DFT results

Crystal	Case	Theory	Remark	Energy change from the stoichiometric interface (relative to O2 and F2 at 0 K, uncorrected) [eV per O replaced]
polar o-phase (Pca21) Hf0.5Zr0.5O2 (111) layer between two grounded Ir (111) contacts	6 cation planes thick, ordered alloy, fcc Ir strained to fit the film, abrupt single-domain model, polarization counted from cubic fluorite, with 1/2 O removed and 1/2 F added for each outermost cation at its top interface, polarized away from the top interface	PBEsol on r²SCAN+rVV10 geometries	not checked against measurements; includes any change in the interface's reconstruction	-0.40